First-principles data

With WC, we obtain for Ca<sub>4</sub>Se<sub>3</sub>O in Pm-3m (remark: doubtful: it includes the strain energy of another functional's geometry) an energy of mixing from CaO and CaSe in the Fm-3m structure of 261.7 meV/atom.